Computed values

compound	space group	case	method	remark	result
tetragonal ZnRh5Sc2B2	P4/mbm, tetragonal	dilute N_{B} center	r²SCAN	-	solution enthalpy at the solid solubility limit 3.23 eV; volume change -0.4 Å³ per solute atom
trigonal OsLi2Br6	P-31m, trigonal	-	r2SCAN+rVV10	-	E_exf 12.5 meV/Å^2; E_exf 51 meV per atom; interlayer binding energy for an energetically more favourable stacking 13.7 meV/Å^2; single-layer ionisation potential 6.22 eV
1T-HfSe2	P-3m1, trigonal	V_{Se} center, at the allowed chemical potentials that minimize its formation energy	r2SCAN+rVV10 with HSE06 band edges	further charges may be stable	formation energy (EF = Eg/2) 1.09 eV
Pd5As	C2/m	(11-1) surface, ending in half a plane of Pd over Pd	r²SCAN	-	WF 4.7 eV
AgAl(S0.75Se0.25)2	I-42d, tetragonal	random alloy	r²SCAN	-	enthalpy of mixing 4.1 meV per atom; ΔH_mix/[x(1 − x)] 0.044 eV per shared site; D_calc 4.19 g/cm3; departure of the cell volume from Vegard's law (positive if larger) -0.2 %
Heusler Co2MnSi	Fm-3m	-	r²SCAN	-	nearest-neighbour bond length d(Co–Mn) 2.42 Å; nearest-neighbour bond length d(Co–Si) 2.42 Å
orthorhombic ReThB4	Cmmm, orthorhombic	(1 3 1) slab, top layer 2 B, then ReB	r²SCAN	-	specific surface energy 2.3 J/m^2
SnPO3F	P21/c	Cl on O's site, site 4e at 0.24 0.58 0.98, in the growth that favours it most	r2SCAN+rVV10 with HSE06 band edges	-	formation energy (EF = Eg/2) 1.74 eV
BiIrS	P213	Bi vacancy, in the growth that favours it most	r2SCAN with HSE06 band edges	-	E_f(q = +3, EF = E_VBM) 3.05 eV; E_f(q = +1, EF = E_VBM) 3.00 eV; E_f(q = -1, EF = E_VBM) 4.56 eV; E_f(q = -2, EF = E_VBM) 5.54 eV; E_f(q = -3, EF = E_VBM) 7.48 eV
monoclinic WBaO4	P21/c, monoclinic	V_{O} center, on the 4e position, fractional coordinates 0.22, 0.73, 0.55	r2SCAN with HSE06 band edges	further charges may be stable	ZPL for capture of a valence-band hole (initial charge state +1) 3.79 eV; reorganisation energy λ for hole capture by a centre of charge +1 0.82 eV; average phonon energy ⟨ħω⟩ for hole trapping at a defect of charge +1 70 meV; classical barrier for nonradiative hole capture in charge state +1 2.68 eV; photoluminescence peak energy for radiative recombination of a valence-band hole with the defect in charge state +1 2.97 eV; emission linewidth at 300 K for hole capture by the +1 charge state 0.60 eV
BaZn2O3	Immm	N on O's site, site 4j at 0.5 0 0.21	HSE06	-	(2+/3+) thermodynamic transition level above the valence band edge 0.54 eV; (2+/3+) thermodynamic transition level below the conduction band edge 2.61 eV; (0/2+) thermodynamic transition level above the valence band edge 0.82 eV; (0/2+) thermodynamic transition level below the conduction band edge 2.33 eV; (1-/0) thermodynamic transition level above the valence band edge 1.12 eV; (1-/0) thermodynamic transition level below the conduction band edge 2.03 eV
orthorhombic Ga5As3S3	Pmm2, orthorhombic	Ni_{Ga} center, 1a site (0, 0, 0), most favorable growth conditions for the defect	r2SCAN with HSE06 band edges	-	formation energy (EF = Eg/2) 0.93 eV
diamond-cubic Si	-	vacancy-mediated arsenic diffusion on the silicon sublattice, charge state -1, unpaired electrons: 2	RPA+ on r2SCAN's orbitals	If the spin changes on the way, to 0 unpaired electrons, the barrier in r2SCAN could be as low as 1.15 eV; If the spin changes on the way, to 0 unpaired electrons, the barrier in HSE06 could be as low as 1.19 eV; The program warned of lost_moment; this method missed its lab check	E_mig for diffusion in three dimensions 1.28 eV
monoclinic Y2Ba2O5	C2/m, monoclinic	H_{i} center	r2SCAN with HSE06 band edges	-	(1-/1+) thermodynamic transition level above the valence band edge 3.00 eV; (1-/1+) thermodynamic transition level below the conduction band edge 1.35 eV
monoclinic Ti2RbBr9	P2/c, monoclinic	H_{i} center, at the allowed chemical potentials that minimize its formation energy	r2SCAN+rVV10 with HSE06 band edges	-	E_f(q = +1, EF = E_VBM) -0.39 eV; E_f(q = 0, EF = E_VBM) 1.48 eV; E_f(q = -1, EF = E_VBM) 3.59 eV
orthorhombic Ti4ZrPb5O15	Cmm2, orthorhombic	V_{Ti} center, on the 4e position, fractional coordinates 0, 0.3, 0.45	r2SCAN with HSE06 band edges	further charges may be stable	no. of unpaired e⁻ (charge +1) 1; no. of unpaired e⁻ (charge 0) 0.00; no. of unpaired e⁻ (charge -4) 0.00
tetragonal ZrScN2	P4/mmm, tetragonal	(1 1 0) slab, top layer ZrScN2, then ZrScN2	r²SCAN	-	specific surface energy 1.5 J/m^2
tetragonal In	I4/mmm, tetragonal	dilute Ir solute	r²SCAN	it replaces In	impurity solution energy relative to its pure element 0.80 eV; solution enthalpy at the solid solubility limit 1.97 eV; volume change -25.3 Å³ per solute atom
tetragonal Ti2SrBaO6	P4/mmm, tetragonal	(1 0 1) slab, top layer half a plane of SrO, then TiO2, from the bulk band edges	HSE06	-	VBM depth below vacuum 6.2 eV
cubic Y3KF10	Fm-3m, cubic	Mg_{Y} center	HSE06	-	(1-/0) thermodynamic transition level above the valence band edge 1.79 eV; (1-/0) thermodynamic transition level below the conduction band edge 7.38 eV
FeB-type ZrSi	-	dilute B_{Si} center	r²SCAN	-	solution enthalpy at the solid solubility limit 0.93 eV; volume change -8.2 Å³ per solute atom
rhombohedral GaGeTe	R-3m, rhombohedral	V_{Ge} center, at the allowed chemical potentials that minimize its formation energy	r2SCAN+rVV10 with HSE06 band edges	-	formation energy (EF = Eg/2) 1.11 eV
4H-SiC	-	As_{Si}–V_{Si} center	HSE06	As_Si–v_Si(+1) can rearrange into a lower defect; As_Si–v_Si can rearrange into a lower defect; v_Si can rearrange into a lower defect	pair binding energy for EF at the VBM (positive = bound) 0.01 eV
UMn2	Fd-3m	(100) surface, ending in half a plane of U over 2 Mn	r²SCAN	-	outward relaxation of surface U atoms relative to the slab center -0.18 Å